First-principles data

DFT-HSE06 run on HfO2 (Pca21), Lu on Hf's site, charge 0, spin 1/2, about C1 symmetry (remark: a lower, rearranged state exists; the defect's images may have set the spin's place; the electron may be partly the host's own) finished: total spin population on the Hf atoms = -0.04 electrons, total spin population on the Lu atoms = 0.01 electrons, total spin population on the O atoms = 1.04 electrons
HSE06 on r²SCAN geometries run on amorphous Ga-Zn oxide (Ga:Zn = 1:2), Ga atom (bonded to 4 O; 3.63 Å from the defect) at interstitial H (charge -1; as H on metal; nearest metals Zn at 1.6 Å, Zn at 1.7 Å, Zn at 2.9 Å, Zn at 3.1 Å and Ga at 3.2 Å) (remark: such values missed their lab check; a learned potential made the glass; usually not the lowest form at this charge) finished: C_Q (e²qQ/h) of ⁷¹Ga = 5.8 MHz